Computed values

Within r2SCAN, LaAuO2 (lanthanum gold oxide) in R-3m, #166 is found to have a formation energy per atom of -2.37 eV per atom.
Within r²SCAN+rVV10, PrCd2Sb (praseodymium cadmium antimonide) in P4/mmm, #123 is found to have a formation energy per atom of -0.57 eV per atom.